When a neutral vacant Pb site (Va_Pb) (site 1 of 2) in Pb6Se5Te (space group C2/m) (36-atom supercell, referenced to the pure elements) is calculated with rVV10 (remark: doubtful: it includes the strain energy of another functional's geometry), the ΔE_f is 2.01 eV. When a neutral vacant Al site (Va_Al) in Ni2ZnAl2 (space group P-3m1) (30-atom supercell, referenced to the pure elements) is calculated with SevenNet-l3i5 (machine-learned potential), the ΔE_f is 2.73 eV. We ran r2SCAN meta-GGA on a neutral In-on-Cu antisite defect (In_Cu) in CaCu4In (space group F-43m) (24-atom supercell, referenced to the pure elements) and found that its ΔE_f is 0.00 eV. We ran r2SCAN meta-GGA on a neutral Se interstitial in CsNaSe (space group P4/nmm) (24-atom cell, from the pure elements) and found that its ΔE_f is 0.57 eV.